Computed values

a-InGaZnO$_{4}$ at a low density of 5.24 g/cm³, O atom (neighbours Zn at 1.99 Å (which has 4 O), In at 2.14 Å (4 O), In at 2.16 Å (4 O), In at 2.38 Å (6 O); 2.74 Å from the defect) at an O vacancy (charge +1; the missing O was bonded to 2 In and 2 Zn; nearest metals In at 2.2 Å, Zn at 2.4 Å, In at 2.5 Å, Zn at 2.6 Å and Ga at 3.7 Å) by LAK on r2SCAN geometries (remark: a learned potential made the glass; this form is never the stable one in HSE06) → spin-up minus spin-down s-electron count in the atomic PAW sphere 0.007 electrons, p-electron spin moment of the atom within its PAW sphere 0.046 electrons